Calculations on a neutral vacant P site in ordered Al0.75Ga0.25P in P-43m (32-atom cell, from the pure elements) with r2SCAN+D4 yield a formation energy E_f of 4.67 eV. Calculations on a neutral P vacancy in GaAlNP in R3m (28-atom cell, from the pure elements) with LAK (remark: doubtful: it includes the strain energy of another functional's geometry) yield a formation energy E_f of 2.45 eV. With SevenNet-l3i5 (machine-learned potential), we obtain for a neutral vacant Ta site in TaNbO5 (tantalum niobium oxide) in P21/m (28-atom cell, from the pure elements) a formation energy E_f of 17.33 eV. Calculations on a neutral I-on-Bi antisite in AgBiAsI in R3m (28-atom cell, from the pure elements) with GGA-PBE yield a formation energy E_f of 0.54 eV.